Calculated properties

| compound | functional | result |
|---|---|---|
| cubic TiN(100)/trigonal La2O2Se(0001) interface | r²SCAN+rVV10 | shortest distance across 1.99 Å; interface dipole 0.590 eV |
| Pbcn W2C(010) on P41212 TeO2(100) | r²SCAN+rVV10 | shortest distance across 1.87 Å; interface dipole 0.356 eV |
| fcc Cu(100)/sillenite Bi12GeO20(100) interface, fit 2 | r²SCAN+rVV10 | shortest distance across 1.93 Å; interface dipole 0.502 eV |
| chalcopyrite CuAlTe2(110)/trigonal SiO2(01-11) interface | r²SCAN+rVV10 | shortest distance across 1.72 Å |
| fcc Pb(100)/scheelite-type ZrGeO4(001) interface | r²SCAN+rVV10 | shortest distance across 2.94 Å; interface dipole 0.0759 eV |
| cubic LaMg2(110)/rhombohedral RbNdSe2(10-14) interface | r²SCAN+rVV10 | shortest distance across 2.67 Å; interface dipole 0.510 eV |
| orthorhombic Mo2C(101)/tetragonal Ba2PbO4(112) interface | r²SCAN+rVV10 | shortest distance across 1.94 Å; interface dipole 0.728 eV |
| α-Al(100)/orthorhombic YF3(010) interface | r²SCAN+rVV10 | shortest distance across 2.00 Å; interface dipole 0.880 eV |